Formula & System & Theory & Remark & Result \\
\hline
Si(111) whose top-layer Si atoms each carry one H & etch step (*Si)SiH(OH)2 + H2O(g) → *SiH + SiH(OH)3(g) (H2O breaking the last Si-Si back bond), 1.15 nm² surface cell & r2SCAN+rVV10 & this method missed its lab check on barriers & E(TS) − E(adsorbed state) 1.29 eV; relative energy of the transition state, with the separated reactants as zero 0.83 eV; reverse activation barrier relative to the adsorbed products 1.97 eV \\
OH-functionalized amorphous SiO$_2$ at 4.1 OH/nm² & etch step (*O)2SiF2 + CHF3(g) → (*O)SiF3 + *OCHF2 (CHF3 breaking the Si-O back bond; once the site has reacted with 1 HF), attack on the 1.61 Å bond of the Si with pre-reaction bonds to F (1.57, 1.58 Å) and O (1.60, 1.61 Å), in a cell of 1.45 nm² & HSE06-D3(BJ)//r2SCAN+rVV10 with a CCSD(T) cluster correction & r2SCAN+rVV10 missed its lab check on barriers; one patch of a glass that a learned potential made; one site of one small amorphous model; the saddle may be that of another motion; the surface is metastable, as it has a lower form & E$_{act}$ (adsorbed reactants → TS) 2.67 eV; transition-state energy minus the sum of the isolated reactant energies 2.34 eV; E$_a$ (reverse) 2.67 eV; effective barrier (largest energy rise from an earlier to a later state along the pathway) 2.67 eV \\